At the r²SCAN level, CsNa2TaSe3O [Cm] (at 1 GPa) shows a hole mass (harmonic mean over directions) of 1.171 m_e. According to r²SCAN, hexagonal La2Zn2SiGe [P-6m2, no. 187] has a density of states within about 0.2 eV of the Fermi level of 0.618 states/eV per atom.